CaVB4 (P6/mmm, no. 191) | DFT-r2SCAN | phonon-limited resistivity at 300 K along the best direction in r2SCAN 17.48 μΩ cm | ratio of the highest to the lowest resistivity by direction in r2SCAN 2.59 | phonon-limited resistivity at 77 K by Ziman's formula in r2SCAN 1.03 μΩ cm | rise of the phonon-limited resistivity with temperature at 300 K in r2SCAN 0.499 % per K | Drude lifetime of the electrons at 300 K in r2SCAN 12.9 fs | plasma energy in r2SCAN 4.15 eV
ThMo2B6 (Immm, no. 71) | DFT-r2SCAN | phonon-limited resistivity at 300 K along the best direction in r2SCAN 14.66 μΩ cm | ratio of the highest to the lowest resistivity by direction in r2SCAN 1.35 | phonon-limited resistivity at 77 K by Ziman's formula in r2SCAN 1.31 μΩ cm | rise of the phonon-limited resistivity with temperature at 300 K in r2SCAN 0.474 % per K | Drude lifetime of the electrons at 300 K 25.0 fs | plasma energy in r2SCAN 3.45 eV
KRh2Sb2 (I4/mmm, no. 139) | DFT-r2SCAN | phonon-limited resistivity at 300 K along the best direction in r2SCAN 23.94 μΩ cm | ratio of the highest to the lowest resistivity by direction in r2SCAN 4.19 | phonon-limited resistivity at 77 K by Ziman's formula in r2SCAN 6.37 μΩ cm | rise of the phonon-limited resistivity with temperature at 300 K in r2SCAN 0.348 % per K | Drude lifetime of the electrons at 300 K in r2SCAN 14.7 fs | plasma energy in r2SCAN 3.22 eV
Mg2ZnIn (P4/mmm) | DFT-r2SCAN | phonon-limited resistivity at 300 K along the best direction in r2SCAN 6.42 μΩ cm | ratio of the highest to the lowest resistivity by direction in r2SCAN 1.05 | phonon-limited resistivity at 77 K by Ziman's formula in r2SCAN 1.33 μΩ cm | rise of the phonon-limited resistivity with temperature at 300 K in r2SCAN 0.348 % per K | Drude lifetime of the electrons at 300 K in r2SCAN 9.0 fs | plasma energy in r2SCAN 9.09 eV
L12 titanium trialuminide (Pm-3m, no. 221) | DFT-r2SCAN | phonon-limited resistivity at 300 K along the best direction in r2SCAN 10.84 μΩ cm | ratio of the highest to the lowest resistivity by direction in r2SCAN 1 | phonon-limited resistivity at 77 K by Ziman's formula in r2SCAN 0.86 μΩ cm | rise of the phonon-limited resistivity with temperature at 300 K in r2SCAN 0.41 % per K | Drude lifetime of the electrons at 300 K in r2SCAN 12.5 fs | plasma energy in r2SCAN 6.02 eV
BaMg2Ag4Si2 (P4/mmm, no. 123) | DFT-r2SCAN | phonon-limited resistivity at 300 K along the best direction in r2SCAN 14.23 μΩ cm | ratio of the highest to the lowest resistivity by direction in r2SCAN 1.41 | phonon-limited resistivity at 77 K by Ziman's formula in r2SCAN 2.64 μΩ cm | rise of the phonon-limited resistivity with temperature at 300 K in r2SCAN 0.364 % per K | Drude lifetime of the electrons at 300 K in r2SCAN 14.2 fs | plasma energy in r2SCAN 4.67 eV
LiIrIn2 (Fm-3m, no. 225) | DFT-r2SCAN | phonon-limited resistivity at 300 K along the best direction in r2SCAN 9.16 μΩ cm | ratio of the highest to the lowest resistivity by direction in r2SCAN 1 | phonon-limited resistivity at 77 K by Ziman's formula in r2SCAN 1.84 μΩ cm | rise of the phonon-limited resistivity with temperature at 300 K in r2SCAN 0.35 % per K | Drude lifetime of the electrons at 300 K in r2SCAN 10.7 fs | plasma energy in r2SCAN 7.06 eV
ScVB4 (P6/mmm) | DFT-r2SCAN | phonon-limited resistivity at 300 K along the best direction in r2SCAN 8.95 μΩ cm | ratio of the highest to the lowest resistivity by direction in r2SCAN 2.13 | phonon-limited resistivity at 77 K by Ziman's formula in r2SCAN 0.35 μΩ cm | rise of the phonon-limited resistivity with temperature at 300 K 0.55 % per K | Drude lifetime of the electrons at 300 K in r2SCAN 29.4 fs | plasma energy in r2SCAN 3.91 eV
TiCuGaSi (Pmmm) | DFT-r2SCAN | phonon-limited resistivity at 300 K along the best direction in r2SCAN 8.64 μΩ cm | ratio of the highest to the lowest resistivity by direction in r2SCAN 1.69 | phonon-limited resistivity at 77 K by Ziman's formula 1.31 μΩ cm | rise of the phonon-limited resistivity with temperature at 300 K in r2SCAN 0.38 % per K | Drude lifetime of the electrons at 300 K in r2SCAN 15.2 fs | plasma energy in r2SCAN 5.47 eV
Heusler MgNi2In | DFT-r2SCAN | phonon-limited resistivity at 300 K along the best direction in r2SCAN 6.37 μΩ cm | ratio of the highest to the lowest resistivity by direction in r2SCAN 1 | phonon-limited resistivity at 77 K by Ziman's formula in r2SCAN 1.16 μΩ cm | rise of the phonon-limited resistivity with temperature at 300 K in r2SCAN 0.35 % per K | Drude lifetime of the electrons at 300 K in r2SCAN 17.5 fs | plasma energy in r2SCAN 6.63 eV
TiVB4 (P6/mmm) | DFT-r2SCAN | phonon-limited resistivity at 300 K along the best direction in r2SCAN 7.61 μΩ cm | ratio of the highest to the lowest resistivity by direction in r2SCAN 1.18 | phonon-limited resistivity at 77 K by Ziman's formula in r2SCAN 0.31 μΩ cm | rise of the phonon-limited resistivity with temperature at 300 K 0.505 % per K | Drude lifetime of the electrons at 300 K in r2SCAN 18.9 fs | plasma energy in r2SCAN 5.68 eV
SrPd5 (P6/mmm, no. 191) | DFT-r2SCAN | phonon-limited resistivity at 300 K along the best direction in r2SCAN 17.35 μΩ cm | ratio of the highest to the lowest resistivity by direction in r2SCAN 1.31 | phonon-limited resistivity at 77 K by Ziman's formula in r2SCAN 4.14 μΩ cm | rise of the phonon-limited resistivity with temperature at 300 K in r2SCAN 0.347 % per K | Drude lifetime of the electrons at 300 K in r2SCAN 10.9 fs | plasma energy in r2SCAN 4.67 eV
CaZnSi (P63/mmc, no. 194) | DFT-r2SCAN | phonon-limited resistivity at 300 K along the best direction in r2SCAN 67.45 μΩ cm | ratio of the highest to the lowest resistivity by direction in r2SCAN 1.87 | phonon-limited resistivity at 77 K by Ziman's formula in r2SCAN 10.66 μΩ cm | rise of the phonon-limited resistivity with temperature at 300 K in r2SCAN 0.37 % per K | Drude lifetime of the electrons at 300 K in r2SCAN 27.2 fs | plasma energy in r2SCAN 1.50 eV
ZrPtAl (P-62m, no. 189) | DFT-r2SCAN | phonon-limited resistivity at 300 K along the best direction in r2SCAN 32.69 μΩ cm | ratio of the highest to the lowest resistivity by direction in r2SCAN 3.32 | phonon-limited resistivity at 77 K by Ziman's formula in r2SCAN 11.03 μΩ cm | rise of the phonon-limited resistivity with temperature at 300 K in r2SCAN 0.355 % per K | Drude lifetime of the electrons at 300 K 7.4 fs | plasma energy in r2SCAN 3.29 eV
LiNi6Si4 (P-6m2, no. 187) | DFT-r2SCAN | phonon-limited resistivity at 300 K along the best direction in r2SCAN 19.92 μΩ cm | ratio of the highest to the lowest resistivity by direction in r2SCAN 1.56 | phonon-limited resistivity at 77 K by Ziman's formula 3.36 μΩ cm | rise of the phonon-limited resistivity with temperature at 300 K in r2SCAN 0.383 % per K | Drude lifetime of the electrons at 300 K in r2SCAN 16.9 fs | plasma energy in r2SCAN 3.32 eV
RbIr2P2 (I4/mmm, no. 139) | DFT-r2SCAN | phonon-limited resistivity at 300 K along the best direction in r2SCAN 15.64 μΩ cm | ratio of the highest to the lowest resistivity by direction in r2SCAN 10.71 | phonon-limited resistivity at 77 K by Ziman's formula in r2SCAN 3.11 μΩ cm | rise of the phonon-limited resistivity with temperature at 300 K in r2SCAN 0.385 % per K | Drude lifetime of the electrons at 300 K 18.2 fs | plasma energy in r2SCAN 3.47 eV
CaZrB4 (P6/mmm) | DFT-r2SCAN | phonon-limited resistivity at 300 K along the best direction in r2SCAN 14.80 μΩ cm | ratio of the highest to the lowest resistivity by direction in r2SCAN 1.53 | phonon-limited resistivity at 77 K by Ziman's formula in r2SCAN 0.75 μΩ cm | rise of the phonon-limited resistivity with temperature at 300 K in r2SCAN 0.539 % per K | Drude lifetime of the electrons at 300 K in r2SCAN 15.8 fs | plasma energy in r2SCAN 4.30 eV
CrB-type nickel monoboride | DFT-r2SCAN | phonon-limited resistivity at 300 K along the best direction in r2SCAN 8.35 μΩ cm | ratio of the highest to the lowest resistivity by direction in r2SCAN 1.44 | phonon-limited resistivity at 77 K by Ziman's formula in r2SCAN 0.84 μΩ cm | rise of the phonon-limited resistivity with temperature at 300 K in r2SCAN 0.44 % per K | Drude lifetime of the electrons at 300 K 19.3 fs | plasma energy in r2SCAN 5.11 eV
MgRh2Al (P4/mmm, no. 123) | DFT-r2SCAN | phonon-limited resistivity at 300 K along the best direction in r2SCAN 2.89 μΩ cm | ratio of the highest to the lowest resistivity by direction in r2SCAN 1.09 | phonon-limited resistivity at 77 K by Ziman's formula in r2SCAN 0.39 μΩ cm | rise of the phonon-limited resistivity with temperature at 300 K in r2SCAN 0.38 % per K | Drude lifetime of the electrons at 300 K in r2SCAN 43.5 fs | plasma energy in r2SCAN 6.15 eV
BaIn2 (Imma) | DFT-r2SCAN | phonon-limited resistivity at 300 K along the best direction in r2SCAN 29.85 μΩ cm
Hf2TcIn (P4/mmm) | DFT-r2SCAN | phonon-limited resistivity at 300 K along the best direction in r2SCAN 26.18 μΩ cm | ratio of the highest to the lowest resistivity by direction in r2SCAN 1.07 | phonon-limited resistivity at 77 K by Ziman's formula in r2SCAN 4.65 μΩ cm | rise of the phonon-limited resistivity with temperature at 300 K in r2SCAN 0.357 % per K | Drude lifetime of the electrons at 300 K in r2SCAN 22.8 fs | plasma energy in r2SCAN 2.80 eV
ZrNiBi (F-43m) | DFT-r2SCAN | phonon-limited resistivity at 300 K along the best direction in r2SCAN 51.97 μΩ cm | ratio of the highest to the lowest resistivity by direction in r2SCAN 1 | phonon-limited resistivity at 77 K by Ziman's formula in r2SCAN 10.26 μΩ cm | rise of the phonon-limited resistivity with temperature at 300 K in r2SCAN 0.35 % per K | Drude lifetime of the electrons at 300 K in r2SCAN 5.2 fs | plasma energy in r2SCAN 4.25 eV
AlB2-type lutetium diboride (P6/mmm, no. 191) | DFT-r2SCAN | phonon-limited resistivity at 300 K along the best direction in r2SCAN 10.08 μΩ cm | ratio of the highest to the lowest resistivity by direction in r2SCAN 1.03 | phonon-limited resistivity at 77 K by Ziman's formula in r2SCAN 0.87 μΩ cm | rise of the phonon-limited resistivity with temperature at 300 K in r2SCAN 0.50 % per K | Drude lifetime of the electrons at 300 K in r2SCAN 14.1 fs | plasma energy in r2SCAN 5.84 eV
LiPtTe (F-43m, no. 216) | DFT-r2SCAN | phonon-limited resistivity at 300 K along the best direction in r2SCAN 22.01 μΩ cm | ratio of the highest to the lowest resistivity by direction in r2SCAN 1 | phonon-limited resistivity at 77 K by Ziman's formula in r2SCAN 4.41 μΩ cm | rise of the phonon-limited resistivity with temperature at 300 K in r2SCAN 0.351 % per K | Drude lifetime of the electrons at 300 K in r2SCAN 6.7 fs | plasma energy in r2SCAN 5.77 eV